Simulation summary

- densified amorphous SiO2, reaction Si-O + H2O → Si-OH + H-O of one molecule with one Si-O bond, at one 1.63 Å bond picked as typical, with the attacked Si bonded to 4 O, and the leaving O to 2 Si at an angle of 131° to the bond: r²SCAN on r²SCAN+rVV10 geometries (remark: barely checked against measurements; the glass is a bond-switching model; probably about 0.2 eV too low, to judge by coupled cluster on molecules; the attacked bond doesn't fully break) transition-state energy (relative to the free gas and the empty glass) 1.83 eV